We ran r2SCAN on Cl on C's site next to a vacancy of C in 4H-SiC [P63mc] (4H polytype, charge +2, C1 symmetry, atom: the defect's Cl, with 4 Si as neighbours) and found that its highest local vibrational mode (LVM) frequency with only this atom allowed to move is 306 cm^-1, its second-highest vibrational wavenumber from the single-atom partial Hessian (all other atoms frozen) is 303 cm^-1 and its Einstein wavenumber along the softest principal axis (all other atoms fixed) is 267 cm^-1.
When Si on Al's site next to a vacancy of N in wurtzite AlN [P63mc] (charge 0, C3v symmetry, atom: the defect's Si, with 3 N as neighbours) is calculated with PBEsol at r2SCAN's lattice, the highest local vibrational mode (LVM) frequency with only this atom allowed to move is 424 cm^-1.